* TiVGe2Si2 (No. 22): HSE06 volume 14 Å³ per atom
* BaCa3S4 (No. 123): HSE06 volume 26 Å³ per atom